First-principles data

r2SCAN+rVV10 gives VPt3Se5Te3 (P3m1) a density of states within about 0.4 eV of the Fermi level of 0.345 states/eV per atom, a spin polarisation near the Fermi level of 49.62 % and a largest spin moment on one atom of 1.928 μB.
r2SCAN meta-GGA gives Co12Ag3Pd (P-6m2) (on the lattice of Co12Cu3Pd) a density of states within about 0.4 eV of the Fermi level of 0.723 states/eV per atom, a spin polarisation near the Fermi level of -67.50 % and a largest spin moment on one atom of 1.870 μB.
DFT-LDA gives WNb6TaC4 (P3m1) (at 8 gigapascals) a density of states within about 0.4 eV of the Fermi level of 0.454 states/eV per atom.
HLE17 predicts that NbW3S2Se4Te2 (P3m1) has a density of states within about 0.4 eV of the Fermi level of 0.337 states/eV per atom.
DFT (PBEsol) gives Au4TiTa7 (I4mm) a density of states within about 0.4 eV of the Fermi level of 0.842 states/eV per atom.
BEEF-vdW gives In2Sb2B3N7 (Imm2) a density of states within about 0.4 eV of the Fermi level of 0.148 states/eV per atom.
AM05 predicts that Co7Ir5 (P3m1) (remark: not the ground state) has a density of states within about 0.4 eV of the Fermi level of 1.226 states/eV per atom, a spin polarisation near the Fermi level of -5.13 % and a largest spin moment on one atom of 1.672 μB.
r2SCAN meta-GGA predicts that HfZrTi2Pd4Cu4Zn4 (I-42m) has a density of states within about 0.4 eV of the Fermi level of 0.611 states/eV per atom.